Simulation summary

- CsRb2KS4 (P3m1): r²SCAN+rVV10 density ρ 2.88 g/cm3, energy relative to competing phases 14 meV atom⁻¹, cohesive energy E_c 3.07 eV/atom